## Ni2CuZn [C2/m, no. 12]
r²SCAN results
average Ni-site bond length (12 nearest neighbors): 2.514 Å

## NiCu2 [C2/m, no. 12]
r²SCAN results
average Ni-site bond length (12 nearest neighbors): 2.497 Å

## Ni4Au [C2/m, no. 12]
r²SCAN results
average Ni-site bond length (12 nearest neighbors): 2.568 Å